Simulation summary

compound, system, theory, remark, result
"substrate-free ZrO₂ film 6 cation layers thick, cut parallel to the (110) plane of the tetragonal P42/nmc crystal", "planes indexed using lattice constants 3.6, 3.6, 5.2 Å, after adsorption of 1 NH₃ on each face of the 26 Å² cell", HSE06 on r2SCAN+rVV10 geometries, this method missed its lab check; it may have no barrier to the lower form; sensitive to the arrangement of H; only metastable; the k-mesh can miss a band edge, ionization energy (IE) from the bulk VBM to the higher of the two faces' vacuum levels 7.44 eV; ionization energy from the bulk VBM at the surface with the lower vacuum level 7.38 eV
"slab model of the orthorhombic Pca21 HfO₂ (001) surface (free-standing, 6 cation layers)", "1×2 slab, polar c axis, OH⁻ and H⁺ adsorbed on the positive and negative faces respectively, 3 of each per 52 Å² cell", one-shot HSE06 on r2SCAN+rVV10 orbitals and geometries, this method missed its lab check; sensitive to the arrangement of H; the k-mesh can miss a band edge, ionization energy from the bulk VBM at the positive polar surface 8.21 eV; ionisation potential from the bulk valence band maximum at the negatively polarised face 7.48 eV
"substrate-free Hf₀.₅Zr₀.₅O₂ film 8 cation layers thick, cut parallel to the (1̄01) plane of the monoclinic P21/c crystal", "alternating Hf/Zr planes, under +1.5% in-plane biaxial strain, no adsorbates", HSE06 on r2SCAN+rVV10 geometries, not checked against measurements; the k-mesh can miss a band edge, ionization energy averaged over both surfaces 7.31 eV; mean electron affinity of the two faces 1.63 eV; computed Eg (counting any surface states) 5.68 eV
isolated slab of 3 cation layers cleaved from bulk rutile GeO₂ (P42/mnm) along the (101) plane, zero adsorbate coverage, one-shot HSE06 on r2SCAN+rVV10 orbitals and geometries, this method missed its lab check; it may have no barrier to the lower form; only metastable; the k-mesh can miss a band edge, depth of the bulk valence band maximum below the average of the two surface vacuum levels 8.44 eV
isolated slab of 10 cation layers cleaved from bulk rutile TiO₂ (P42/mnm) along the (001) plane, "ε∥ = -2% (biaxial), no surface passivation", r2SCAN+rVV10, the same calculation in HSE06 missed its lab check; the k-mesh can miss a band edge, ionization energy (IE) from the bulk VBM to the higher of the two faces' vacuum levels 6.06 eV; ionization energy from the bulk VBM at the surface with the lower vacuum level 6.05 eV
"freestanding (110)-oriented film of rocksalt MgO (Fm-3m, 10 cation layers thick)", "(2×2) cell, 1 NH₃(ads)/50 Å² on each side", r2SCAN+rVV10, not checked against measurements; sensitive to the arrangement of H; the k-mesh can miss a band edge, ionization energy averaged over both surfaces 4.85 eV; mean electron affinity of the two faces 1.79 eV; computed Eg (counting any surface states) 3.06 eV
"freestanding (100)-oriented film of rocksalt AlN (Fm-3m, 4 cation layers thick)", zero adsorbate coverage, one-shot HSE06 on r2SCAN+rVV10 orbitals and geometries, not checked against measurements; the k-mesh can miss a band edge, ionization energy averaged over both surfaces 5.57 eV; mean electron affinity of the two faces 1.15 eV; computed Eg (counting any surface states) 4.42 eV
free-standing (2̄01) nanosheet of β-Ga₂O₃ (C2/m) containing 6 layers of cations, "indexed on a 12.2 × 3.0 × 5.8 Å cell, 2×1 cell, with 2 × (O replaced by NH) on each face per 45 Å² cell", one-shot HSE06 on r2SCAN+rVV10 orbitals and geometries, not checked against measurements; sensitive to the arrangement of H; the k-mesh can miss a band edge, ionization energy averaged over both surfaces 7.25 eV; mean electron affinity of the two faces 3.38 eV; computed Eg (counting any surface states) 3.88 eV
free-standing α-PbO₂-type (Pbcn) SnO₂(001) slab with 7 cation layers, "indexing cell: 4.7 × 5.7 × 5.2 Å, adsorbates: none", one-shot HSE06 on r2SCAN+rVV10 orbitals and geometries, not checked against measurements; the k-mesh can miss a band edge, ionization energy averaged over both surfaces 8.42 eV
"slab model of the orthorhombic Pca21 HfO₂ (001) surface (free-standing, 6 cation layers)", "polar axis along c, 1×2 supercell (52 Å²) with 2 OH⁻ adsorbed on the positive surface and 2 H⁺ on the negative, 1 Si substituting for Hf in the negative surface's outermost cation layer", one-shot HSE06 on r2SCAN+rVV10 orbitals and geometries, not checked against measurements; includes a lasting rearrangement of the host; sensitive to the arrangement of H; the k-mesh can miss a band edge, IE (positive polar face) 7.59 eV; ionization energy of the negative polar surface 8.00 eV; electron affinity of the positive polar surface 1.99 eV; electron affinity E_vac − EC on the side with negative bound polarization charge 2.39 eV; computed Eg (counting any surface states) 5.60 eV
substrate-free film of 5 cation layers cut parallel to (112̄0) from a wurtzite-type ZnO crystal (P63mc), zero adsorbate coverage, one-shot HSE06 on r2SCAN+rVV10 orbitals and geometries, not checked against measurements; the k-mesh can miss a band edge, ionization energy averaged over both surfaces 7.27 eV; mean electron affinity of the two faces 4.23 eV; computed Eg (counting any surface states) 3.04 eV